compound  system  theory  remark  isotropic HFCC of ²⁹Si [MHz]  ²⁹Si anisotropic hyperfine parameter b (with A∥ = a + 2b) [MHz]
Si  N(Si), charge 0, spin 1/2, about C3v symmetry, nucleus: Si with 4 Si at 2.35 to 2.36 Å, 5.83 Å from the atom with the most spin, mean of 3 alike  DD-PBE0 on HSE06 geometries  the isotropic part lacks core polarization  -17.8  -1.97